Simulation summary

| compound | case | theory | result |
|---|---|---|---|
| corundum-type Ga$_2$O$_3$ | Cl$_{\mathrm{O}}$ defect | r²SCAN | distance from the Cl atom to its nearest neighbour, Ga (charge +1) 2.20 Å; displacement of the Cl atom from the lattice site (charge +1) 0.16 Å |
| GaP | Cl$_{\mathrm{P}}$ defect | r²SCAN | distance from the Cl atom to its nearest neighbour, Ga (charge +2) 2.61 Å; displacement of the Cl atom from the lattice site (charge +2) 0.07 Å; distance from the Cl atom to its nearest neighbour, Ga (charge +1) 2.54 Å; displacement of the Cl atom from the lattice site (charge +1) 0.15 Å; distance from the Cl atom to its nearest neighbour, Ga (charge 0) 2.36 Å; displacement of the Cl atom from the lattice site (charge 0) 0.98 Å |
| AsGa | Cl$_{\mathrm{i}}$ defect | HSE06 | distance from the Cl atom to its nearest neighbour, Ga (charge +1) 2.25 Å; distance from the Cl atom to its nearest neighbour, Ga (charge -1) 2.45 Å |